a-InGaZnO4 (cooling rate 3 K/ps), O atom (bonded to 2 In and 1 Ga; to 2 In, 1 Ga and 1 Zn without the defect; 3.25 Å from the defect) at interstitial H (charge -1; as a hydroxyl; nearest metals Ga at 2.4 Å, In at 2.7 Å, Ga at 2.7 Å, In at 2.9 Å and Ga at 3.2 Å)
functional: r2SCAN
remark: not checked against measurements; a learned potential made the glass; it may ionize in a larger cell; metals trap two of the electrons, and in HSE06 such forms are almost never as stable as charge +1; without the cell's charged background, about 0.2 eV higher per unit of positive charge; with the core hole its sign may differ
initial-state O 1s binding-energy shift (relative to its element's mean in the defect-free film): -0.28 eV
initial-state O 1s binding-energy shift (relative to the same atom without the defect): -0.51 eV

amorphous In-Zn oxide (In:Zn = 5:1), O atom (bonded to 3 In; 3.71 Å from the defect) at an O vacancy (charge +2; the missing O was bonded to 3 In and 1 Zn; nearest metals Zn at 2.5 Å, In at 2.6 Å, In at 2.7 Å, In at 2.7 Å and In at 3.0 Å)
functional: r2SCAN
remark: not checked against measurements; a learned potential made the glass; without the cell's charged background, about 0.2 eV higher per unit of positive charge; with the core hole its sign may differ
initial-state O 1s binding-energy shift (relative to its element's mean in the defect-free film): 0.39 eV
initial-state O 1s binding-energy shift (relative to the same atom without the defect): 0.23 eV